Simulation summary

At the GGA-PBEsol level, gallium replacing cadmium (site 2 of 3) in rhombohedral Cd<sub>3</sub>MgTe<sub>4</sub> (#160) (1 out of 12) shows a substitution energy E<sub>sub</sub> of 0.93 eV. At the PET-OMat-S (machine-learned potential) level, indium replacing mercury (site 2 of 3) in trigonal ZnHgS<sub>2</sub> (#156) (1 out of 9) shows a substitution energy E<sub>sub</sub> of -0.77 eV. At the DFT-LDA level, selenium replacing carbon in trigonal WNb<sub>2</sub>CN<sub>2</sub> (#156) (1 out of 4) (remark: doubtful: it includes the strain energy of another functional's geometry) shows a substitution energy E<sub>sub</sub> of 3.93 eV. At the GGA-PBE level, antimony replacing silicon in orthorhombic WSiGe (#65) (1 out of 12) (remark: doubtful: it includes the strain energy of another functional's geometry) shows a substitution energy E<sub>sub</sub> of 2.31 eV. According to PBE+D3(BJ), Sn substituting for As (site 1 of 5) in Ga2Al4PAs5 (Cm) (1 in 15) (remark: doubtful: it includes the strain energy of another functional's geometry) has a substitution energy E<sub>sub</sub> of 2.25 eV. At the GGA-PBEsol level, Co substituting for Ni in pyrite-type NiS2 (Pa-3) (1 in 8) shows a substitution energy E<sub>sub</sub> of -0.39 eV. At the DFT-LDA level, La substituting for Sr in SrSi2 (P4132) (1 in 16) (remark: doubtful: it includes the strain energy of another functional's geometry) shows a substitution energy E<sub>sub</sub> of -0.11 eV. According to GGA-PBE, B substituting for C (site 2 of 2) in Hf4C3N (R-3m) (1 in 12) (remark: doubtful: it includes the strain energy of another functional's geometry) has a substitution energy E<sub>sub</sub> of 1.01 eV. According to GGA-PBEsol, phosphorus replacing oxygen in delafossite silver indium oxide (1 out of 14) has a substitution energy E<sub>sub</sub> of 4.44 eV. At the r²SCAN level, magnesium replacing indium in rhombohedral InB<sub>3</sub>P<sub>2</sub>Sb<sub>2</sub> (#160) (1 out of 4) (remark: doubtful) shows a substitution energy E<sub>sub</sub> of -0.85 eV. According to r2SCAN+D3(BJ), niobium replacing hafnium in rhombohedral tetratantalum hafnium pentacarbide (HfTa<sub>4</sub>C<sub>5</sub>) (#166) (1 out of 4) (remark: doubtful: it includes the strain energy of another functional's geometry) has a substitution energy E<sub>sub</sub> of 1.07 eV. According to PBE+D3(BJ), Bi substituting for Te (next to 3 Re) in ReMoS2Te2 (P3m1) (1 in 8) has a substitution energy E<sub>sub</sub> of -0.12 eV. According to PET-OMat-S (machine-learned potential), bismuth replacing manganese in rhombohedral manganese(II) sulfide (MnS) (#166) (1 out of 14) has a substitution energy E<sub>sub</sub> of 1.98 eV. At the r2SCAN+SOC level, molybdenum replacing tantalum in rhombohedral Ta<sub>3</sub>CN<sub>2</sub> (#155) (1 out of 12) (remark: doubtful: it includes the strain energy of another functional's geometry) shows a substitution energy E<sub>sub</sub> of 0.53 eV. At the GGA-PBEsol level, mercury replacing gallium (site 3 of 3) in monoclinic GaAlAs<sub>2</sub> (#8) (1 out of 9) (remark: doubtful) shows a substitution energy E<sub>sub</sub> of 1.44 eV. According to GGA-PBEsol, Te substituting for Sb in Al4PAs2Sb (R3m) (1 in 4) has a substitution energy E<sub>sub</sub> of 0.02 eV. According to optB88-vdW, iron replacing molybdenum in molybdenite (molybdenum disulphide) (#194) (1 out of 8) (remark: doubtful: it includes the strain energy of another functional's geometry) has a substitution energy E<sub>sub</sub> of 2.77 eV. According to GGA-PBEsol, aluminum replacing silicon (site 1 of 4) in monoclinic PtTi<sub>2</sub>ZrSi<sub>4</sub> (#6) (1 out of 16) has a substitution energy E<sub>sub</sub> of 0.17 eV. According to LAK, antimony replacing silicon (site 1 of 5) in trigonal GeSi<sub>5</sub>C<sub>5</sub>Sn (#156) (1 out of 15) (remark: doubtful: it includes the strain energy of another functional's geometry) has a substitution energy E<sub>sub</sub> of 3.59 eV. At the SevenNet-l3i5 (machine-learned potential) level, carbon replacing nitrogen (site 2 of 4) in orthorhombic InAlSc<sub>2</sub>N<sub>4</sub> (#25) (1 out of 16) (remark: doubtful: the cells may differ in a second way, such as a distortion that only some of them made, so their differences needn't come from the stated change) shows a substitution energy E<sub>sub</sub> of 2.51 eV. According to GGA-PBEsol, cadmium replacing indium in tetragonal LiInO (#123) (-1.5% biaxial strain in the (001) plane (indexed on the ordered cell), 1 in 8) has a substitution energy E<sub>sub</sub> of 0.46 eV. According to PW91, In substituting for Ge (site 2 of 2) in Ge3SiO8 (C2) (1 in 6) (remark: doubtful: it includes the strain energy of another functional's geometry) has a substitution energy E<sub>sub</sub> of 3.13 eV. At the MACE-MPA-0 (machine-learned potential) level, sulfur replacing nitrogen (next to 3 Al and 1 Ga) in trigonal AlGa<sub>2</sub>N<sub>3</sub> (#156) (1 out of 12) shows a substitution energy E<sub>sub</sub> of 1.94 eV. At the MACE-MPA-0 (machine-learned potential) level, indium replacing gallium (site 1 of 2) in monoclinic Al<sub>2</sub>GaN<sub>3</sub> (#6) (1 out of 4) shows a substitution energy E<sub>sub</sub> of 1.66 eV. At the GGA-PBE level, boron replacing carbon in rhombohedral MgCNi<sub>3</sub> (#166) (1 out of 7) shows a substitution energy E<sub>sub</sub> of -0.55 eV. According to GGA-PBEsol, phosphorus replacing carbon (site 1 of 3) in rhombohedral Al<sub>2</sub>NbTi<sub>4</sub>C<sub>3</sub> (#160) (1 out of 12) has a substitution energy E<sub>sub</sub> of 1.52 eV. According to GGA-PBE, aluminum replacing arsenic in cubic V<sub>6</sub>SiAs (#200) (1 out of 4) has a substitution energy E<sub>sub</sub> of 1.42 eV. According to DFT-LDA, chlorine replacing sulfur in monoclinic Mo<sub>3</sub>WSTe<sub>7</sub> (#6) (1 out of 4) (remark: doubtful: it includes the strain energy of another functional's geometry) has a substitution energy E<sub>sub</sub> of 0.36 eV. According to LAK, boron replacing nitrogen in hexagonal zirconium mononitride (ZrN) (#194) ((0001)-oriented, in-plane biaxial strain of +0.8%, 1 of 18 sites doped) (remark: doubtful: it includes the strain energy of another functional's geometry) has a substitution energy E<sub>sub</sub> of 3.08 eV. At the r²SCAN level, nitrogen replacing selenium in trigonal Sn<sub>3</sub>SeTe<sub>2</sub> (#164) (1 out of 4) (remark: doubtful) shows a substitution energy E<sub>sub</sub> of 2.17 eV. At the DFT-LDA level, molybdenum replacing tungsten in WC-type tungsten mononitride (1 out of 18) (remark: doubtful: it includes the strain energy of another functional's geometry) shows a substitution energy E<sub>sub</sub> of -0.61 eV. At the GGA-PBEsol level, As substituting for Si (site 1 of 3) in SnGe6Si3 (Cm) (1 in 9) shows a substitution energy E<sub>sub</sub> of 0.50 eV.